An In atom (neighbours O at 2.04, 2.04, 2.07, 2.25 and 2.33 Å; nearest metal In at 3.08 Å; 3.67 Å from the defect) at an O vacancy (charge +1; the missing O was bonded to 2 In and 1 Ga; nearest metals Ga at 1.3 Å, In at 1.9 Å, In at 2.7 Å, Ga at 3.3 Å and Zn at 3.6 Å) in reduced-density amorphous InGaZnO₄ (ρ = 5.53 g cm⁻³) was studied in LAK on r2SCAN geometries (remark: a learned potential made the glass; this form is never the stable one in HSE06), where its Ns↑ − Ns↓ in the atom's PAW sphere equals 0.005 electrons, its p-orbital spin population in the atom's PAW sphere equals 0.003 electrons and its d-projected spin population within the atomic PAW sphere equals 0.001 electrons.